Simulation summary

bare (0001)-oriented titanium surface, surface Ti atom (bonded to 9 Ti, and to 3 C, O and Mo of the adsorbate; 0.1 Å above the adsorbate-free surface's top heavy atom) beside reacted Mo(CO)6 (split into C4MoO4 (on Ti), C (on Ti), O (on Ti) and CO (on Ti)), coverage 0.84 per nm² by r2SCAN+rVV10 (remark: other products may be lower) → Ti-Ti bond length (min) 2.74 angstrom, maximum bond distance r_max(Ti–Ti) 3.13 angstrom, distance from Ti to the nearest C atom of the adsorbate 2.05 angstrom, Ti-C bond length to adsorbate (max) 2.12 angstrom, substrate–adsorbate bond distance d(Ti–O) 2.23 angstrom, substrate–adsorbate bond distance d(Ti–Mo) 2.58 angstrom